Simulation summary

According to r2SCAN meta-GGA, (111) cleavage through a layer of substitutional Al on Ir sites in Ir (iridium) in Fm-3m, cubic (3.91 Al atoms/nm² (1 per 4 primitive surface cells), charge-neutral supercell, cleaved between atomic layers 2.22 Å apart) (remark: this method missed its lab check) has a segregation energy per Al atom from the bulk to the relaxed fracture surface (negative for an embrittler) of -0.04 eV and a relative change in relaxed cleavage energy compared with the pristine crystal of -0.5 %. According to RPBE on rescaled r2SCAN geometries, cleavage through a sheet of Al on Si sites in the (001) plane of MoSi2 in I4/mmm (C11b structure, 2.44 Al per nm² or 1 per 4 primitive cells of the plane, neutral cell, cut between atomic planes 1.33 Å apart, with Si outermost on both sides) (remark: not checked against measurements) has a segregation energy per Al atom from the bulk to the relaxed fracture surface (negative for an embrittler) of -0.14 eV, a relative change in relaxed cleavage energy compared with the pristine crystal of -1.3 % and a Griffith work of fracture after relaxation (both fracture surfaces together) of 4.29 J/m2.